DFT-r2SCAN gives Sc3AlN4 in Pm a reciprocal of the direction-averaged inverse hole effective mass of 0.423 m_e, an arithmetic mean of the Voigt and Reuss shear moduli of 71.37 GPa, a Hill-averaged Young's modulus of 187.6 GPa, a Poisson's ratio (Voigt–Reuss–Hill average) of 0.314 and an aggregate compressional wave velocity V$_P$ of 8.557 km s⁻¹.
vdW-DF-cx predicts that CaH$_{12}$O$_6$Br$_2$ in #150 (+1% strain along [0001], no Poisson relaxation) has a reciprocal of the direction-averaged inverse hole effective mass of 1.335 m_e.
SCAN gives Hf$_3$ZrO$_8$ in #1 (+1.5% biaxial strain in (001), no Poisson relaxation) a reciprocal of the direction-averaged inverse hole effective mass of 1.829 m_e.
DFT-PBEsol predicts that ScInGa$_2$O$_6$ in #146 (remark: doubtful) has a reciprocal of the direction-averaged inverse hole effective mass of 2.057 m_e.
DFT-PBEsol predicts that Al$_8$P$_7$As in #8 (remark: doubtful) has a reciprocal of the direction-averaged inverse hole effective mass of 0.311 m_e.
SCAN predicts that Al3P2As in P3m1 (+2.4% biaxial strain in the (0001) plane, other dimensions held) has a reciprocal of the direction-averaged inverse hole effective mass of 0.317 m_e, a strain energy per atom of 15.50 meV per atom and an average in-plane normal stress (+ tensile, − compressive) of 4.678 GPa.
DFT-PBE gives Cs$_2$KInI$_6$ in #225 (ε$_{biax}$ = -1.2% in the (001) plane) (remark: doubtful) a reciprocal of the direction-averaged inverse hole effective mass of 1.137 m_e.
DFT-r2SCAN predicts that cubic lead zirconate (remark: doubtful) has a reciprocal of the direction-averaged inverse hole effective mass of 1.579 m_e.
DFT (LDA) predicts that Pb$_3$ZrTi$_2$O$_9$ in #99 (uniaxial strain ∥ [001]: +0.5%) has a reciprocal of the direction-averaged inverse hole effective mass of 0.478 m_e.
optB88-vdW predicts that Li$_4$TaBiNb$_2$O$_{12}$ in #146 has a reciprocal of the direction-averaged inverse hole effective mass of 2.590 m_e.
DFT-PBEsol gives Sr2TiSnO6 in I4/m (-0.75% uniaxial strain along [001]) (remark: doubtful) a reciprocal of the direction-averaged inverse hole effective mass of 1.711 m_e.
GFN1-xTB (tight binding) predicts that NaAg$_3$Cl$_4$ in #215 has a reciprocal of the direction-averaged inverse hole effective mass of 2.119 m_e, an arithmetic mean of the Voigt and Reuss shear moduli of 2.95 GPa, a Hill-averaged Young's modulus of 8.58 GPa, an elastic constant C$_{11}$ of 32.57 GPa and an elastic constant C$_{12}$ of 29.29 GPa.
WC gives InSbNAs in #160 (remark: doubtful: the gap is so narrow that the bands may be inverted) a reciprocal of the direction-averaged inverse hole effective mass of 0.224 m_e.
r2SCAN+rVV10 predicts that SnGe$_7$Se$_8$ in #8 (remark: doubtful) has a reciprocal of the direction-averaged inverse hole effective mass of 1.176 m_e.
DFT-PBEsol gives Ba$_2$SnTiO$_6$ in #123 (ε$_{biax}$ = -0.5% in the (110) plane) (remark: doubtful) a reciprocal of the direction-averaged inverse hole effective mass of 1.137 m_e.
RPBE gives In$_2$GaAl$_3$N$_6$ in #157 (uniaxial strain ∥ [0001]: +1.2%) a reciprocal of the direction-averaged inverse hole effective mass of 0.470 m_e.
DFT-PBE gives GeSi$_3$O$_8$ in #5 a reciprocal of the direction-averaged inverse hole effective mass of 2.239 m_e.
DFT-PBEsol gives LuTaO4 in P-4m2 a reciprocal of the direction-averaged inverse hole effective mass of 1.311 m_e.
WC predicts that Ti3Si3N8 in Pm has a reciprocal of the direction-averaged inverse hole effective mass of 1.283 m_e.
r2SCAN+rVV10 predicts that Ge$_4$Se$_3$Te in #6 has a reciprocal of the direction-averaged inverse hole effective mass of 0.357 m_e.
PBE+D3 predicts that magnesium chloride in #136 (ε$_{biax}$ = -1% in the (001) plane) has a reciprocal of the direction-averaged inverse hole effective mass of 1.484 m_e, a strain energy per atom of 0.932 meV per atom and an average in-plane normal stress (+ tensile, − compressive) of -0.673 GPa.
r2SCAN+rVV10 gives Sn2S3Se in P3m1 a reciprocal of the direction-averaged inverse hole effective mass of 0.594 m_e.
DFT-r2SCAN predicts that Cd3Zn2S3Se2 in Cm has a reciprocal of the direction-averaged inverse hole effective mass of 0.332 m_e.
DFT-PBE gives GaBAsSb in #160 a reciprocal of the direction-averaged inverse hole effective mass of 0.130 m_e, an arithmetic mean of the Voigt and Reuss shear moduli of 55.37 GPa, a Hill-averaged Young's modulus of 133.0 GPa, an elastic constant C$_{11}$ of 155.4 GPa and an elastic constant C$_{12}$ of 35.45 GPa.
DFT-PBEsol predicts that cubic SnTiO$_3$ (constrained to the PbTiO$_3$ lattice) has a reciprocal of the direction-averaged inverse hole effective mass of 0.342 m_e.
vdW-DF-cx predicts that Sr2ZrSnO6 in I4/m (+1.5% biaxial strain in the (001) plane) (remark: doubtful) has a reciprocal of the direction-averaged inverse hole effective mass of 2.173 m_e.
DFT-r2SCAN predicts that Hf$_2$ZrSnO$_8$ in #25 (remark: doubtful) has a reciprocal of the direction-averaged inverse hole effective mass of 1.790 m_e.
DFT-PBEsol gives Sn$_2$GeSiO$_8$ in #35 (ε$_{biax}$ = -2.4% in the (010) plane) a reciprocal of the direction-averaged inverse hole effective mass of 1.448 m_e, a strain energy per atom of 24.16 meV per atom and an average in-plane normal stress (+ tensile, − compressive) of -15.93 GPa.
DFT-PBEsol gives Ga$_3$AlO$_6$ in #8 (ε$_{biax}$ = -1% in the (010) plane) (remark: doubtful) a reciprocal of the direction-averaged inverse hole effective mass of 3.140 m_e.
DFT-r2SCAN predicts that SnGeSb$_4$S$_8$ in #166 (remark: doubtful) has a reciprocal of the direction-averaged inverse hole effective mass of 0.503 m_e.
vdW-DF2 gives SrPbHf$_2$O$_6$ in #121 (remark: doubtful) a reciprocal of the direction-averaged inverse hole effective mass of 2.012 m_e.
DFT-r2SCAN gives PbCaZr2O6 in P4/mmm (remark: doubtful) a reciprocal of the direction-averaged inverse hole effective mass of 0.536 m_e.